Simulation summary

Within PET-OMat-S (machine-learned potential), Mg₃Ga₂Al in Ibam, #72 is found to have a formation energy from the elements of -0.1 eV atom⁻¹. A free-standing 2D crystal of ZrS₂ in R3̄m, #166 (layer count 2) was studied in HSE06+D3, where its cleavage energy E_cl equals 0.2 J m-2. Within r²SCAN, the Hf₃Rh₂PdAl₃(101̄0) surface in P6̄2m, #189 (6.2 Å thin film) is found to have a density of states N(E) averaged over approximately E_F ± 0.2 eV of 0.926 states/eV per atom. Cd substituting for Ga in B2 CoGa in Pm-3m (1 in 16) was studied in GGA-PBEsol, where its substitution energy E_sub equals 1.5 eV. A (001) thin film of ScIrAl₂ (around 14 Å in thickness, indices relative to the ordered structure's axes, outermost Al exchanged for Ga) was studied in HSE06, where its calculated bandgap energy equals 0.0 eV. the Rh₇Co₂(101̄0) surface in P3̄1m, #162 (7.9 Å thin film) was studied in HSE06 (remark: not the ground state), where its net magnetization equals 1.0 μB per atom. Ti₂MoFe in P4/mmm, #123 was studied in HSE06 (remark: doubtful: it includes the strain energy of another functional's geometry), where its formation energy from the elements equals 0.1 eV atom⁻¹. the fluorite CaF₂(311) surface (11.4 Å thin film) was studied in HISS, where its EA equals 1.1 eV. A neutral zinc-on-silicon antisite defect in Nb₄ZnSi in P4/mcc, #124 (supercell of 24 atoms) was studied in HSE06, where its density of states N(E) averaged over approximately E_F ± 0.4 eV equals 0.521 states/eV per atom. Mo₂WNi₃P₃ in Amm2, #38 was studied in BEEF-vdW, where its cell volume per atom equals 12 Å³ per atom. Within r²SCAN, Cd₂SeTe in P4/nmm, #129 is found to have a cell volume per atom of 26 Å³ per atom. Within LDA, YTeBr in Pmmn, #59 (remark: doubtful) is found to have an average electron effective mass of 1.32 m_0. Within r²SCAN, bismuth on the germanium site (next to 1 Si and 3 Sn) in SnGe₄Si in P3m1, #156 (site fraction 1/16) (remark: doubtful) is found to have a substitution energy E_sub of 1.2 eV. A (101̄0) thin film of Mg₂Eu (approximately 11 Å thick, with Y on the outermost Eu sites) was studied in GGA-PBEsol, where its calculated bandgap energy equals 0.0 eV. Within HSE06, the Al₂S₃(100) surface in C2/m, #12 (7.4 Å thin film) is found to have an EA of 4.2 eV. Within r2SCAN+D4, nitrogen on the oxygen site in KAlC₂O₆ in R3̄, #148 (with 16.7% nitrogen) is found to have a total magnetization of the cell of 1 μB and a largest single-site spin moment (m_max) of 0.462 μB.